Computed values

rev-vdW-DF2 gives Li3Sc3Ag3Al2Ga (No. 44) (remark: doubtful: it includes the strain energy of another functional's geometry) an excess enthalpy over a mechanical mixture of F-43m LiScAgAl and F-43m LiScAgGa of -0.098 meV/atom.